Relaxed structures from a DFT study of a free-standing (0001) film of 4 cation layers cut from wurtzite (P63mc) AlN; 2×2 cell, with 1 × (N³⁻ added on the positive face and N³⁻ taken off on the negative face) per 33 Å² cell

They can include metastable forms, forms that only their symmetry keeps from distorting, and reference structures, such as a clean host or a free molecule. Many lattices were held, and may come from another functional. Learned potentials proposed many of the starting structures, and made any amorphous part.

A film (16 Al and 16 N atoms), relaxed in r2SCAN+rVV10:
32
Lattice="6.2034 0 0 3.1017 5.3723 0 0 0 23.2" pbc="T T F"
N 1.582 0.904 7.016
N 4.649 0.904 7.016
N 3.115 3.56 7.016
Al 6.217 1.559 7.533
Al 3.115 1.789 7.45
Al 4.467 4.591 7.533
Al 7.967 4.591 7.533
N 3.115 1.789 9.399
N 6.217 1.81 9.41
N 4.684 4.465 9.41
N 7.75 4.465 9.409
Al 1.606 0.918 9.964
Al 4.625 0.918 9.964
Al 3.115 3.532 9.964
Al 6.217 3.58 9.998
N 1.59 0.909 11.87
N 4.64 0.909 11.87
N 3.115 3.55 11.87
N 6.217 3.58 11.884
Al 6.217 1.755 12.4
Al 4.636 4.493 12.4
Al 7.798 4.493 12.4
Al 3.115 1.789 12.637
N 6.217 1.81 14.261
N 4.684 4.465 14.26
N 7.75 4.465 14.261
Al 6.217 3.58 14.415
N 3.115 1.789 14.737
Al 1.379 0.787 15.111
Al 4.852 0.787 15.111
Al 3.115 3.795 15.111
N 3.115 5.371 16.184
